Simulation summary

When In substituting for Sr (InSr) in Sr2Cu3O5 (Cmmm, orthorhombic) (sublattice concentration 1/8) is calculated with HSE06 hybrid DFT (remark: doubtful: the cells may differ in a second way, such as a distortion that only some of them made, so their differences needn't come from the stated change), the substitutional energy is 3.4 eV.

We ran MACE-MPA-0 (machine-learned potential) on Ta substituting for vanadium (Ta_V) (site 2 of 2) in NbV4B6 (Cmmm, orthorhombic) (sublattice concentration 1/16) and found that its substitutional energy is 0.2 eV.

We ran HSE06 hybrid DFT on Rh substituting for Sr in Sr2CuO3 (Immm) (1 in 10) (remark: doubtful: the cell isn't fully relaxed) and found that its substitutional energy is 3.5 eV.

When Au substituting for Zn (AuZn) in Cu2ZnSnSe3Te (Cm, monoclinic) (sublattice concentration 1/4) is calculated with r2SCAN meta-GGA, the substitutional energy is 1.5 eV.

When Hg substituting for Sb in La2CuSbS5 (Ima2) (1 in 4) is calculated with r2SCAN+SOC (remark: doubtful: it includes the strain energy of another functional's geometry), the substitutional energy is 1.8 eV.

When Ni substituting for Ag (NiAg) in Ag2Zn7 (P-31m, trigonal) (sublattice concentration 1/6) is calculated with DFT (PBEsol), the substitutional energy is -0.3 eV.

When Pb substituting for Ag (PbAg) in HfCo4Ag (F-43m, cubic) (sublattice concentration 1/4) is calculated with vdW-DF-cx (remark: doubtful: it includes the strain energy of another functional's geometry), the substitutional energy is 0.5 eV.

We ran r2SCAN+rVV10 on Cd substituting for Ag (CdAg) (site 3 of 3) in ZrAg5 (P4/mmm, tetragonal) (sublattice concentration 1/20) and found that its substitutional energy is -0.2 eV.

When Cd substituting for Ti (CdTi) in NiAs-type TiSe (P63/mmc, hexagonal) (sublattice concentration 1/18) is calculated with DFT-LDA (remark: doubtful: it includes the strain energy of another functional's geometry), the substitutional energy is 3.1 eV.

We ran HSE06 hybrid DFT on Si substituting for Sb in Au2Sb (P63/mmc) (1 in 8) and found that its substitutional energy is 0.5 eV.

When As substituting for Sb (AsSb) in Pd6SiSb2 (P31m, trigonal) (sublattice concentration 1/12) is calculated with rMS-RPBEl (remark: doubtful: it includes the strain energy of another functional's geometry), the substitutional energy is 0.2 eV.

We ran PET-OMat-S (machine-learned potential) on Ga substituting for Si (GaSi) in ordered Ti5Ge1.5Si1.5 (P-62m, hexagonal) (sublattice concentration 1/6) and found that its substitutional energy is 1.0 eV.

When As substituting for Se (AsSe) (site 4 of 5) in HfPt3Se5Te3 (P3m1, trigonal) (sublattice concentration 1/15) is calculated with r2SCAN+D3(BJ), the substitutional energy is 0.2 eV.

When S substituting for C (SC) in cubic TaC (sublattice concentration 1/27) is calculated with HSE06 hybrid DFT, the substitutional energy is 1.6 eV.

When In substituting for vanadium (In_V) (site 1 of 2) in V4GaSiN2 (P-6m2, hexagonal) (sublattice concentration 1/16) is calculated with r2SCAN meta-GGA, the substitutional energy is 4.3 eV.

When Sb substituting for Ta (SbTa) in NaBa3TaO6 (R-3c, rhombohedral) (sublattice concentration 1/4) is calculated with PET-OMat-S (machine-learned potential), the substitutional energy is 4.8 eV.

We ran HSE06 hybrid DFT on Hf substituting for Sc (HfSc) in Mg7Sc (Fm-3m, cubic) (sublattice concentration 1/8) and found that its substitutional energy is 0.7 eV.

When Mn substituting for Cr (MnCr) (site 1 of 2) in Cr3C2 (Cmcm, orthorhombic) (sublattice concentration 1/18) is calculated with DFT (PBEsol), the substitutional energy is 0.1 eV.

We ran vdW-DF-cx on P substituting for Se (PSe) (3-fold site) in LaCuSe2 (P21/c, monoclinic) (sublattice concentration 1/16) (remark: doubtful: it includes the strain energy of another functional's geometry) and found that its substitutional energy is 1.5 eV.

When Pb substituting for Ta (PbTa) in TaMoN (P4/nmm, tetragonal) (sublattice concentration 1/8) is calculated with r2SCAN meta-GGA, the substitutional energy is 6.1 eV.

When Nb substituting for Ta (NbTa) in TaPt9Cu2 (P4/mmm, tetragonal) (sublattice concentration 1/4) is calculated with DFT (PBEsol), the substitutional energy is 0.2 eV.

We ran DFT (PBEsol) on P substituting for Te (site 1 of 4) in Ge4STe3 (Cm) (1 in 12) and found that its substitutional energy is 0.6 eV.

When Hf substituting for Y (HfY) (site 1 of 3) in Y6NiI10 (P-1, triclinic) (sublattice concentration 1/12) is calculated with AM05 (remark: doubtful: it includes the strain energy of another functional's geometry), the substitutional energy is 2.0 eV.

We ran DFT (PBEsol) on Cl substituting for Se (ClSe) in wurtzite MgSe (sublattice concentration 1/18) and found that its substitutional energy is 1.2 eV.